When a substitutional Au impurity at the In site in cubic In$_{2}$O$_{3}$ (charge +1, spin 1/2, on the In site with 6 O at a mean 2.18 Å, about Ci symmetry, nucleus: In with 6 O at 2.12 to 2.27 Å, 3.35 Å from the atom with the most spin, mean of 2 alike) is calculated with r2SCAN on HSE06 geometries (remark: this charge is never the stable one; the isotropic part lacks core polarization), the isotropic hyperfine coupling constant a$_{iso}$ for ¹¹⁵In is -11.9 MHz and the axial hyperfine parameter b for indium-115 (with A∥ = a + 2b) is 0.09 MHz.
We ran HSE06 on r2SCAN geometries on an O atom (bonded to 3 Ga; 3.66 Å from the defect) at interstitial H (charge +1; as a hydroxyl; nearest metals Ga at 2.4 Å, Ga at 2.4 Å, Ga at 2.8 Å, Zn at 2.9 Å and Ga at 3.0 Å) in a-InGaZnO (In:Ga:Zn = 1:4:1) (remark: such values missed their lab check; a learned potential made the glass) and found that its ¹⁷O quadrupolar coupling constant C_Q is 5.27 MHz.
We ran hybrid DFT (HSE06) on a substitutional Si impurity at the Hf site paired with a substitutional Si impurity at the Hf site in monoclinic HfO$_{2}$ (space group P2$_{1}$/c) (total spin moment of 0 μB in the -2 charge state and 1 μB in the -3 charge state, with a metastable structure in the -2 charge state) (remark: a lower electronic state was found; one charge is never the lowest (negative U); the pair isn't bound at some charges; one vibration describes it poorly; such values missed their lab check) and found that its Huang–Rhys factor in charge state -2, starting from the geometry of charge state -3 is 42, its effective phonon energy at charge -2, -2/-3 configuration coordinate is 47 meV and its effective phonon energy at charge -3, -2/-3 configuration coordinate is 27 meV.
When loss of the cyclic CCHCHCHCH ligand from adsorbed Rh(cyclo-CCHCHCHCH) to the Rh(211) surface, leaving Rh* is calculated with harmonic transition-state theory on r2SCAN+rVV10//rev-vdW-DF2 (remark: the same calculation in rev-vdW-DF2 missed its lab check on barriers; an adsorbate's ring lies on the surface, and has nearly left its metal; the slab's lower magnetic state isn't used), the log10 k$_{f}$(200 °C) in s⁻¹ is 2.6, the log10 k$_{f}$(300 °C) in s⁻¹ is 4.4 and the log10 k$_{f}$(400 °C) in s⁻¹ is 5.7.
When Mg_Zn substitutional defect at a 30° Shockley partial with Zn core in ZnS (space group F$\bar{4}$3m) (Burgers vector 1/6⟨112⟩, line along ⟨110⟩, glide plane (111), core structure: glide set, unreconstructed, one defect per 15.2 Å of line) is calculated with HSE06 on r2SCAN geometries (remark: the same calculation in r2SCAN missed its lab check in Si), the defect–dislocation binding energy for q = 0, positive for attraction is 0.08 eV.
We ran r2SCAN with HSE06 band edges + a polaron self-interaction correction on Ga on Dy's site in Dy2O3 (space group Ia-3) (on the 8a site with 6 O neighbours at a mean 2.28 Å, in the growth that favours it most, with chemical potentials relative to the elements of -3.89 eV for Ga and -7.83 eV for Dy) (remark: the guest's 4f shell is frozen; not checked against measurements) and found that its energy of formation for net charge +1 with the electron chemical potential at the VBM is 0.75 eV.
When an O atom (bonded to 1 In, 1 Ga and 1 Zn; to 2 In, 1 Ga and 1 Zn without the defect; 1.78 Å from the defect) at interstitial H (charge -1; as a hydroxyl; nearest metals Zn at 2.5 Å, Zn at 2.6 Å, In at 2.7 Å, In at 2.8 Å and In at 3.1 Å) in a-InGaZnO (In:Ga:Zn = 1:3:6) is calculated with HSE06 on r2SCAN geometries (remark: such values missed their lab check; a learned potential made the glass; metals trap two of the electrons, and in HSE06 such forms are almost never as stable as charge +1), the ¹⁷O quadrupolar coupling constant C_Q is 3.99 MHz.
We ran r2SCAN+rVV10 on rev-vdW-DF2 geometries on an ordered monolayer of the thiol C7H8S (R-SH → RS* + H*, R = benzyl, H* on a surface anion) on unmodified GaN (10$\bar{1}$0) surface (2-molecule cell, 2.43 molecules/nm²) (remark: not checked against measurements) and found that its average reaction energy per adsorbate (uncoated surface and gas as reference, negative = favourable) is -3.44 eV.
We ran r2SCAN+rVV10//rev-vdW-DF2 on CH$_{3}$CH$_{2}$CH$_{2}$N(CH$_{3}$)CH$_{3}$ on the Ni/Si-terminated NiSi(010) surface (b < a < c setting) (remark: the same calculation in rev-vdW-DF2 missed its lab check on binding energies) and found that its harmonic free energy of adsorption at 10 Pa and 200 °C is -0.11 eV, its harmonic free energy of adsorption at 10 Pa and 300 °C is 0.17 eV and its harmonic free energy of adsorption at 10 Pa and 400 °C is 0.45 eV.
We ran DFT (LDA) on Sr/Ti co-substituted AlN in the layered hexagonal phase, kept flat, with cation-site fractions of 8.33% and 8.33%, respectively (no applied stress, one SQS realization with cell contents Al$_{40}$Sr$_{4}$Ti$_{4}$N$_{48}$) (remark: not checked against measurements) and found that its E − E$_{wz}$ is 214.1 meV per formula unit.
We ran DD-PBE0 on substitutional Cl on the O site in amorphous In-Ga-O (In:Ga = 1:2) (at an O site with original Ga–O bond lengths of 1.88, 1.94, 2.03 and 2.07 Å) (remark: a learned potential made the glass; not checked against measurements; one site in one model; one of its charges may have a lower form; includes a lasting rearrangement of the glass) and found that its (+1/-1) CTL below the CBM is -0.28 eV.
We ran optB88-vdW//rev-vdW-DF2 on the reaction RuF5* → RuF4* + F* on Al-terminated RuAl(100) precovered with 11.2 F per nm² (1.07 nm² cell) (remark: the same calculation in rev-vdW-DF2 missed its lab check on clean surfaces' barriers; the surface itself rearranges; the layer rearranges into a higher form than its reference, and a lower one may exist; any barrier to entering the layer is left out) and found that its apparent activation energy relative to the gas-phase reactant is -4.85 eV.
When a substitutional S impurity at the O site in β-Ga$_{2}$O$_{3}$ (O site with 3 Ga ligands, mean bond length 1.91 Å, net spin moment 1 μB when the charge is +1 and 0 μB when it is 0) is calculated with hybrid DFT (HSE06) (remark: one charge is never the lowest (negative U); the host also self-traps holes; such energies were too low in their lab check), the vertical emission energy for radiative hole capture at charge state 0 is 0.16 eV and the vertical photoionisation energy for hole release from charge state +1 is 2.23 eV.
When the gas-phase oxidative addition Pt(CH3)2 + H2S → PtH(CH3)2(SH) is calculated with transition-state theory with Eckart tunneling on CCSD(T)//ωB97X-D3(BJ) (remark: the same calculation in ωB97M-V missed its lab check on rates; overstated, as the saddle lies below the reactants; may be far slower at low pressure; its basis overbinds saddles with such heavy atoms, so the barrier is probably too low), the log10 k at 100 °C (high-pressure limit, k in cm³ molecule⁻¹ s⁻¹) is -9.4, the log10 k at 200 °C (high-pressure limit, k in cm³ molecule⁻¹ s⁻¹) is -9.4, the log10 k at 300 °C (high-pressure limit, k in cm³ molecule⁻¹ s⁻¹) is -9.7 and the log10 k at 400 °C (high-pressure limit, k in cm³ molecule⁻¹ s⁻¹) is -10.1.
We ran HSE06-D3(BJ)//r2SCAN+rVV10 on the ligand transfer Cl* + Sn(acac)2 → acac* + SnCl(acac), which hands acac to a top Zn atom (originally bonded to 4 Cl) on (100) surface of δ-ZnCl$_{2}$ (lateral cell area of 1.82 nm²) (remark: not checked against measurements) and found that its adsorption energy before reaction (negative if bound) is -0.83 eV, its reaction energy to the adsorbed products, referenced to the separated reactants, excluding desorption is 0.25 eV and its overall reaction energy for the lowest-energy surface structure found, separated reactants to separated products is -0.13 eV.
We ran r2SCAN+rVV10 on the band of the umbrella of CH3 bonded to O (3 modes per cell) at the reacting site after the step Si-H* + Hf(OMe)4 → Si-Hf(OMe)3* + MeOH on Si(100)-(2×1), with one H on each dimer atom (1.2 nm² cell) (remark: not checked against measurements; the product may have lower forms) and found that its IR intensity per cell with the field normal to the surface is 1.7 km/mol.